* LaTaNbRu₃ (space group #139): PBEsol transverse elastic wave velocity in the polycrystal 2.440 km/s, θ_D from elastic constants 313.6 K
* K₂InH₅ (space group #123): N12 bulk modulus B_0 17 GPa
* magnesium acetylide (space group #136), +1.6% biaxial strain parallel to (110): PBEsol lowest q = 0 optical phonon frequency ν_opt (minus sign if imaginary) -123.7 cm⁻¹, mean clamped-ion dielectric constant 4.240, n_∞ (orientational average) 2.059
* Cr₃MnAl₂ (space group #99): LDA electronic density of states near the Fermi level (within about 0.2 eV) 0.667 states/eV per atom
* HgMg₂SSe₂ (space group #156): PET-MAD-S 1.6 (machine-learned potential) shear modulus (VRH average) 17.06 GPa, VRH-averaged elastic modulus E 45.95 GPa, elastic modulus C11 76.76 GPa, elastic modulus C12 38.91 GPa, elastic modulus C13 33.57 GPa, elastic modulus C33 84.75 GPa
* CaCdAsCl (space group R-3m), on the lattice of CaZnAsCl: r2SCAN+D3(BJ) lowest q = 0 optical phonon frequency ν_opt (minus sign if imaginary) 56.18 cm⁻¹
* delafossite copper aluminum oxide (space group #166): LDA (remark: doubtful: it includes the strain energy of another functional's geometry) formation energy from the elements -2.36 eV atom⁻¹
* Hf₄Zr (space group #87): PBEsol elastic modulus C33 138.4 GPa, elastic modulus C44 63.27 GPa, isotropically averaged Drude plasma energy 5.539 eV, ab-plane unscreened plasma frequency 5.569 eV, intraband plasma energy for polarisation parallel to the c axis 5.480 eV, bulk resistivity × MFP, directional mean 7.258 10⁻¹⁶ Ω m²
* ScAl₄P₅ (space group #82), in the ScAl₄As₅ lattice: SevenNet-l3i5 (machine-learned potential) lowest q = 0 optical phonon frequency ν_opt (minus sign if imaginary) 130.9 cm⁻¹
* TaWCo4 (space group Cmmm): r²SCAN (remark: doubtful: it relaxed to a cell whose proportions differ from the given one's by over 8%) bulk modulus B_0 218 GPa
* Ba₂Au (space group #166): PET-OMAD-S (machine-learned potential) formation energy from the elements -0.42 eV atom⁻¹
* Mn₃ReGa₄Si₄ (space group #107): r²SCAN max. Γ phonon freq. (computed cell) 463.2 cm⁻¹, ΔH_mix relative to ReGaSi (P4/nmm) and MnGaSi (P4/nmm) 19.63 meV atom⁻¹